crystal & space group & theory & result \\
\hline
RuYCa$_2$O$_6$ & Pc & r2SCAN meta-GGA & elastic constant (C46) 5.5 GPa \\
Y4Ru2Au & R-3m & r2SCAN meta-GGA & elastic constant (C11) 128 GPa; elastic constant (C12) 70.8 GPa; elastic constant (C13) 73.7 GPa; elastic constant (C33) 118 GPa; elastic constant (C44) 44.9 GPa; elastic constant (C14) 14.4 GPa \\